Calculated properties

Task: estimate the MACE-MPA-0 (machine-learned potential) result for N substituting for O in SrIn2O4 (Fd-3m) (1 in 16).
Answer: substitution energy 4.46 eV

Q: What does r2SCAN+D3(BJ)-ATM give for Mg replacing Ca (MgCa) in beta-CaB<sub>2</sub>H<sub>8</sub> (P4<sub>2</sub>/m) (substituted fraction x = 1/4) (remark: doubtful: it includes the strain energy of another functional's geometry)?
A: The substitution energy is 2.15 eV.